the gas-phase ion-pair formation e⁻ + Ge(SH)3 → Ge(SH)2⁺ + SH⁻ + e⁻ / CCSD(T)//ωB97X-D3(BJ) (remark: not checked against measurements) / thermochemical threshold energy at 0 K: 8.04 eV
gas-phase dissociative ionization e⁻ + Bi(vinyl) → Bi + C2H3⁺ + 2 e⁻ / PBE0-D3(BJ)//ωB97X-D3(BJ) (remark: not checked against measurements) / thermochemical threshold energy at 0 K: 10.88 eV
gas-phase dissociative electron attachment e⁻ + BEt2Cl → BEtCl⁻ + C2H5 / r2SCAN-D4//ωB97X-D3(BJ) (remark: not checked against measurements) / thermochemical threshold energy at 0 K: 3.50 eV
gas-phase dissociative ionization e⁻ + Ge(OH)(hfac) → Ge(hfac)⁺ + OH + 2 e⁻, hfac: hexafluoroacetylacetonato / r2SCAN-D4//ωB97X-D3(BJ) (remark: not checked against measurements) / thermochemical threshold energy at 0 K: 10.93 eV